Within DFT (r2SCAN), Ge6Se5Te in C2/m (under uniaxial strain of +0.5% in the [010] direction) is found to have a longest distance from Ge to its first shell of neighbours of 3.168 Å and a mean transverse strain of -0.171 %.